Compound & Symmetry & System & Method & Remark & E$_{form}$ [eV] \\
\hline
AuPdPtMg & Pmmm & neutral palladium antisite on the platinum site (Pd$_{\mathrm{Pt}}$), supercell size: 32 atoms, reference: pure elements & DFT-HSE06 & doubtful: it includes the strain energy of another functional's geometry & -0.09 \\